Simulation summary

tetragonal Ti₂FeH₂ [I4/mmm]; PBE; volume per atom: 9.5 Å^3/atom
triclinic CrTaO₂(OH)₄ [P1]; r²SCAN; volume per atom: 9.0 Å^3/atom
orthorhombic K₂HfO₃ [Cmcm]; r²SCAN; volume per atom: 17.7 Å^3/atom
orthorhombic Rb₅Lu(O₂)₄ [I222]; r²SCAN; volume per atom: 21.8 Å^3/atom
tetragonal Au₃In₂Sn₄ [I4̄m2]; r²SCAN; volume per atom: 24.7 Å^3/atom
rhombohedral P₄O₉ [R3̄m]; r²SCAN+D4; volume per atom: 13.0 Å^3/atom
BaZn2Al2 [I4/mmm]; r²SCAN+rVV10; volume per atom: 21.9 Å^3/atom
hexagonal MgNi₂ [P6₃/mmc]; r²SCAN; volume per atom: 12.8 Å^3/atom